DFT results

- tetragonal Sr2HFCl2 (#115): optPBE-vdW energy of formation -2.65 eV per atom